DFT results

| Crystal | Case | Theory | Remark | Lower limit of the common logarithm of the Ru(0001)-to-SiO2 uptake-rate ratio at 250 °C | Lower limit of the common logarithm of the Ru(0001)-to-SiO2 uptake-rate ratio at 350 °C | Upper bound on log10 of the uptake-rate ratio, Ru(0001) to SiO2, at 250 °C | Upper bound on log10 of the uptake-rate ratio, Ru(0001) to SiO2, at 350 °C |
|---|---|---|---|---|---|---|---|
| bare Ru(0001) as against amorphous SiO2 with 4.1 × 10¹⁴ OH/cm² | initial uptake of tricarbonyl(trimethylenemethane)ruthenium after the inhibitor 1,2,4-triazole (100 Pa; a layer with a one-molecule gap in each cell wherever it stays), precursor partial pressure 10 Pa | transition-state theory on rev-vdW-DF2//r2SCAN+rVV10 (no better than guessing on published processes) | this method missed its lab check on sticking probabilities; first steps on ideal surfaces, not a film's selectivity; one patch of a glass that a learned potential made; the limits are for a further step that takes 1 s or no time; the reference surface relaxed to a lower form; the slab has a lower form; this approach missed its lab check on selectivity; uptake on Ru(0001) is rough | 7.8 | 7.1 | 10.2 | 11.1 |